| compound | system | functional | remark | result |
|---|---|---|---|---|
| one In-for-Si substitution 4.4 Å deep in tetragonal WSi₂(112) with Si termination | - | r2SCAN+rVV10 on rescaled rev-vdW-DF2 geometries | the same calculation in rev-vdW-DF2 missed its lab check on pure metals | In-on-Si defect formation energy E_f (chemical potentials: gas-phase InH₃ − 3/2 H₂ for In, elemental solid for Si) 0.33 eV |
| bare MgO(100) | surface Mg atom (bonded to 5 O, and to N of the adsorbate; 0.1 Å above the adsorbate-free surface's top heavy atom) beside intact adsorbed SiMe3(NMe2), coverage 0.71 per nm² | r2SCAN ΔSCF on r2SCAN+rVV10 geometries | its lab check passed, but had no case like this; its calibration, in a metal, may not carry over | Mg 2p3/2 core ionization energy (relative to the vacuum level of the surface with no adsorbate, calibrated using one experimental peak) 53.65 eV |
| SiMe3Cl adsorbed on bare C54-TiSi2(001) | associative (non-dissociative) adsorption at 0.64 nm⁻² | r2SCAN+rVV10 | the thin slab distorts; the surface is metastable, as it has a lower form; at best metastable, as a reacted form is lower in r2SCAN+rVV10 | adsorbate charge state from Bader charge analysis (net charge, electron gain negative) -0.06 e; work function change upon adsorption -0.72 eV |
| Sc-substituted polar orthorhombic HfO₂ with Sc on 6.25% of cation sites and 1.56% of the O sites vacant to compensate it | (111)-oriented film, ε = +3% (biaxial), one Hf₃₀Sc₂O₆₃ special quasirandom structure, monodomain, x1 along the long cell axis, x3 along P referenced to fluorite | r2SCAN+rVV10 | not checked against measurements | stiffness matrix element C11 231 GPa; stiffness matrix element C22 367 GPa; stiffness matrix element C33 374 GPa; stiffness matrix element C23 101 GPa; stiffness matrix element C13 47 GPa; stiffness matrix element C12 72 GPa |
| beta-trisilicon tetranitride | Hᵢ–Al_Si center, lowest-energy configuration for each charge state | DD-r2SCAN | the pair may not be bound; not checked against measurements | (0/−2) charge transition level above the VBM 4.61 eV; pressure coefficient of the (0/-2) transition level relative to the valence band maximum 9 meV/GPa; pressure coefficient of EC − ε(0/-2) 5 meV/GPa |
| a shorted capacitor of tetragonal (P4mm) PbTiO3 (001) between Pt(001) electrodes | 25 cation planes thick, ending in PbO, fcc Pt strained to fit the film, abrupt single-domain model, planes counted from the interface that the polarization points away from | r2SCAN+rVV10 | not checked against measurements | average Bader charge of the cations in cation plane 25 1.16 e |
| CaTiO₃ perovskite | (001) film at -3% biaxial strain, space group Pm, pseudocubic axes a ≤ b, single domain at 0 K and fixed strain | DFT (PBEsol) | the same calculation in r2SCAN+rVV10 missed its lab check; the cell is polar, so this may be a frozen ferroelectric's response; r2SCAN+rVV10 missed a lab check of how strain shifts anatase's soft mode; r2SCAN+rVV10 overestimates undoped CaTiO3's permittivity | change in out-of-plane polarization from 0 to 1 MV/cm, for the softer sign of the field 3.49 μC/cm2; stored energy density U (E = 1 MV/cm, out of plane, softer polarity) 1.77 J/cm³ |
| fcc Ir symmetric tilt Σ5 (210)/[001] GB with Mo solute | substitutional at an Ir site 1.2 Å from the GB plane, one solute per 0.83 nm² | r2SCAN meta-GGA | this method missed its lab check | solute segregation energy, referenced to a substitutional site in bulk Ir (negative values favour segregation) 0.16 eV |